Simulation summary

PBEsol predicts that a single Cu adatom at an A-type step on Cu(111) with Co in every other edge site (remark: the same calculation in r2SCAN+rVV10 missed its lab check on barriers; the added element's arrangement is assumed) has a migration barrier on the upper terrace, by hopping of 0.078 eV, a diffusion barrier for hopping along the lower step edge of 0.422 eV, an E_hop for descent over the step (from the upper edge) of 0.559 eV, an excess energy of the hop-down transition state over the terrace-hop transition state of 0.339 eV, an E_ex for descent of the step (from the upper edge) of 0.416 eV and a ΔE_ES for the exchange mechanism, E_TS(descent) − E_TS(terrace) of 0.197 eV.